First-principles data

Task: estimate the r²SCAN result for P segregated at the Σ7 (321)[-111] symmetric tilt grain boundary in fcc Rh (on a Rh site at a distance of 0.5 Å from the grain boundary plane, 1 solute atom per 0.81 nm² of boundary) (remark: this method missed its lab check).
Answer: E_seg relative to a substitutional site in bulk Rh (negative if bound) -1.64 eV